Calculated properties

rutile MgF2 was studied in DFT-r2SCAN, where its relative permittivity ε_r (electronic contribution, averaged over directions) equals 1.951, its directionally averaged long-wavelength refractive index equals 1.397 and its Δn (n_e − n_o) equals 0.013. Experiment gives MgF2 (P42/mnm) an electronic permittivity of 1.9 (rutile), a refractive index of 1.37 (infrared range) and a size of the birefringence of 0.012 (single crystal, green light, optically positive).
Within DFT-PBEsol, YAsO3 (space group R3m) is found to have a relative permittivity ε_r (electronic contribution, averaged over directions) of 3.474, a directionally averaged long-wavelength refractive index of 1.864 and a Δn (n_e − n_o) of -0.088.
Within DFT-r2SCAN, MgSnSe3 (space group R-3) (remark: doubtful) is found to have a relative permittivity ε_r (electronic contribution, averaged over directions) of 9.558 and a directionally averaged long-wavelength refractive index of 3.092.
Within r²SCAN+D4, rock-salt SrO (space group Fm-3m) is found to have a relative permittivity ε_r (electronic contribution, averaged over directions) of 3.519, a directionally averaged long-wavelength refractive index of 1.876 and a Δn (n_e − n_o) of 0.000. Experimentally, it has an electronic permittivity of 3.46 (rocksalt) and a refractive index of 1.87 (average index).
Within DFT-PBEsol, Mg2GeZn2O5 (space group R3m) (remark: doubtful) is found to have a relative permittivity ε_r (electronic contribution, averaged over directions) of 5.432 and a directionally averaged long-wavelength refractive index of 2.331.
Within DFT-PBEsol, Ba3ZnO4 (space group Cmmm) is found to have a relative permittivity ε_r (electronic contribution, averaged over directions) of 4.782 and a directionally averaged long-wavelength refractive index of 2.187.
HfTiRuPtSb2 (space group Cc) (uniaxially strained by +1.6% along [010]) was studied in DFT-PBEsol (remark: doubtful), where its relative permittivity ε_r (electronic contribution, averaged over directions) equals 18.53 and its directionally averaged long-wavelength refractive index equals 4.305.
Within DFT-PBEsol, BeZnSi2SbP3 (space group P1) (remark: doubtful) is found to have a relative permittivity ε_r (electronic contribution, averaged over directions) of 12.07 and a directionally averaged long-wavelength refractive index of 3.474.
Within DFT-r2SCAN, CdTlGaSe2Te2 (space group C2) (on the lattice of CdInGaSe2Te2) (remark: doubtful) is found to have a relative permittivity ε_r (electronic contribution, averaged over directions) of 9.019 and a directionally averaged long-wavelength refractive index of 3.003.
Within DFT-r2SCAN, NaLiClI (space group Cc) is found to have a relative permittivity ε_r (electronic contribution, averaged over directions) of 2.587 and a directionally averaged long-wavelength refractive index of 1.608.
Within DFT-PBEsol, Na3AlAs2 (space group Ibam) (remark: doubtful) is found to have a relative permittivity ε_r (electronic contribution, averaged over directions) of 7.778 and a directionally averaged long-wavelength refractive index of 2.789.
Ba3Lu4O9 (space group R3) was studied in r²SCAN+D3(BJ), where its relative permittivity ε_r (electronic contribution, averaged over directions) equals 4.023, its directionally averaged long-wavelength refractive index equals 2.006 and its Δn (n_e − n_o) equals 0.035.
Within DFT-r2SCAN, NaLiSnO3 (space group C2) is found to have a relative permittivity ε_r (electronic contribution, averaged over directions) of 2.988 and a directionally averaged long-wavelength refractive index of 1.729.
Within DFT-PBEsol, CuInGa4S8 (space group P-42m) (remark: doubtful) is found to have a relative permittivity ε_r (electronic contribution, averaged over directions) of 7.347, a direction-averaged lattice contribution to the thermal conductivity at 300 K of 8.690 W/(m K), a 300 K lattice thermal conductivity (LTC) transverse to the c axis of 9.519 W/(m K), a lattice thermal conductivity in the c direction at 300 K of 7.030 W/(m K), an average lattice thermal conductivity of the isotopically pure crystal at 300 K of 8.803 W/(m K) and a directionally averaged long-wavelength refractive index of 2.711.
ScSeF (space group C2/m) was studied in SG4, where its relative permittivity ε_r (electronic contribution, averaged over directions) equals 6.531 and its directionally averaged long-wavelength refractive index equals 2.556.
Rb2AsI5 (space group I4mm) was studied in DFT-r2SCAN, where its relative permittivity ε_r (electronic contribution, averaged over directions) equals 3.976, its directionally averaged long-wavelength refractive index equals 1.994 and its Δn (n_e − n_o) equals -0.264.